Computed values

Cu(111) without adsorbates, one impact of a neutral 5 eV F atom, incident along the normal, on a line that passes 0.71 Å from Cu at the top and 1.90 Å from Cu at the top, slab at 0 K, depths below the host's highest atom, negative above it by r2SCAN molecular dynamics (remark: the total energy wasn't well conserved; one trajectory, not a mean) → kinetic energy of the slab (at 44.3 fs) 2.41 eV, kinetic energy of the slab (at 53.5 fs) 1.77 eV, kinetic energy of the slab (at 159.4 fs) 2.70 eV, kinetic energy of the slab (at 336.9 fs) 2.23 eV, kinetic energy of the slab (at 482.2 fs) 1.57 eV, kinetic energy of the slab (at 686.2 fs) 1.69 eV
Si(100)-(2×1):Br with one Br per dimer Si atom, one impact of a neutral 50 eV Ar atom, incident at 30° from the normal, on a line that passes 1.73 Å from Br 2.1 Å above the top and 1.54 Å from Si 1.2 Å below the top, slab at 0 K, depths below the host's highest atom, negative above it by r2SCAN molecular dynamics (remark: one trajectory, not a mean) → kinetic energy of the slab (at 0.8 fs) 0.00 eV, kinetic energy of the slab (at 5 fs) 0.00 eV, kinetic energy of the slab (at 9.2 fs) 0.00 eV, kinetic energy of the slab (at 13.4 fs) 0.02 eV, kinetic energy of the slab (at 17.8 fs) 0.25 eV, kinetic energy of the slab (at 22.6 fs) 1.44 eV
single layer of WS2, one impact of a neutral 5 eV Cl atom, incident along the normal, on a line that passes 0.49 Å from S at the top and 1.42 Å from W 1.6 Å below the top, slab at 0 K, depths below the host's highest atom, negative above it by r2SCAN molecular dynamics (remark: one trajectory, not a mean) → kinetic energy of the slab (at 95.9 fs) 1.79 eV, kinetic energy of the slab (at 115 fs) 0.94 eV, kinetic energy of the slab (at 135.1 fs) 1.17 eV, kinetic energy of the slab (at 177 fs) 1.82 eV, kinetic energy of the slab (at 387.5 fs) 1.37 eV
monolayer hexagonal BN (h-BN), freestanding, one impact of a neutral 35 eV Ar atom, incident along the normal, aimed at a point 0.1 Å from the highest B atom, on a line that passes 0.10 Å from B at the top and 1.38 Å from N at the top, slab at 0 K, depths below the host's highest atom, negative above it by r2SCAN molecular dynamics (remark: one trajectory, not a mean) → kinetic energy of the slab (at 65.9 fs) 14.99 eV, kinetic energy of the slab (at 107.3 fs) 17.48 eV, kinetic energy of the slab (at 134.6 fs) 18.06 eV, kinetic energy of the slab (at 175.6 fs) 15.46 eV, kinetic energy of the slab (at 255.8 fs) 14.82 eV
GaN(0001) with θ(Cl) = 3/4 ML, 1 ML being one per top Ga, one impact of a neutral 15 eV Ar atom, incident along the normal, aimed at a point 0.1 Å from the highest atom, which is Cl, on a line that passes 0.13 Å from Cl 2.1 Å above the top and 0.40 Å from Ga at the top, slab at 0 K, depths below the host's highest atom, negative above it by r2SCAN molecular dynamics (remark: the total energy wasn't well conserved; one trajectory, not a mean) → kinetic energy of the slab (at 76.6 fs) 5.65 eV, kinetic energy of the slab (at 95.7 fs) 5.42 eV, kinetic energy of the slab (at 115.4 fs) 5.56 eV, kinetic energy of the slab (at 157.5 fs) 5.69 eV, kinetic energy of the slab (at 325.3 fs) 4.95 eV